First-principles data

When the band of the bend of OH bonded to La and Si (mixed with the bend of OH bonded to Si; Si-O stretch of OH bonded to Si; one mode per cell) at the reacting site before the step La-O-H* + HfCl4 → La-O-HfCl3* + HCl (earlier: LaCp3 binds at O-H and loses Cp as CpH, then H2O replaces the grafted group's Cp with OH, releasing CpH (twice)) on α-cristobalite SiO₂(101) with a single-silanol density of 4.9 nm⁻² (supercell cross-section 1.6 nm²) is calculated with r2SCAN+rVV10 (remark: such values missed their lab check in r2SCAN+rVV10; other bonds also changed, which the equation doesn't show), the band position (harmonic approximation) is 944 cm-1.

We ran r2SCAN+rVV10 on the band of the torsion of OH bonded to Hf (mixed with the motion of the slab's own bonds; one mode per cell) at the reacting site before the step O-H* + Si(nPr)Cl3 → O-Si(nPr)Cl2* + HCl on hydroxylated m-HfO₂(-111) with 2.3 terminal and 2.3 bridging OH groups per nm² (supercell cross-section 1.3 nm²) (remark: such values missed their lab check in r2SCAN+rVV10; less sure, as it couples to atoms that were held) and found that its band position (harmonic approximation) is 552 cm-1.

We ran r2SCAN+rVV10 on a gain peak (mostly the Si-H stretch of SiH bonded to three Si; the lower in wavenumber of 2 such) in the infrared difference spectrum (after less before, reacting groups only, field normal to the surface, 20 cm-1 line width) of the step Si-H* + Hf(MeCp)2Me(OMe) → Si-Hf(MeCp)2(OMe)* + CH4 on H/Si(100)-(2×1) at 1 ML coverage (one H on each dimerized Si) (supercell cross-section 1.2 nm²) (remark: the product may have lower forms) and found that its band position (harmonic approximation) is 2138 cm-1.